Simulation summary

GeSi2 in I-4m2, +1% biaxial strain in the (001) plane, other dimensions held by GFN1-xTB (tight binding) => energy relative to the unstrained cell 2.476 meV/atom, mean in-plane stress, positive in tension 1.686 GPa
zinc blende CdS, +3% uniaxial strain parallel to [001] by DFT (r2SCAN) => energy relative to the unstrained cell 1.880 meV/atom, uniaxial stress, positive in tension 0.875 GPa
hexagonal CsMgCl3, biaxially strained by -4.5% in the (0001) plane by DFT-LDA => energy relative to the unstrained cell 27.64 meV/atom, mean in-plane stress, positive in tension -4.513 GPa
Ni-Cu compound NiCu in I4_1/amd, No. 141, biaxially strained by +0.75% in the (001) plane by WC (remark: doubtful: it includes the strain energy of another functional's geometry) => energy relative to the unstrained cell 2.455 meV/atom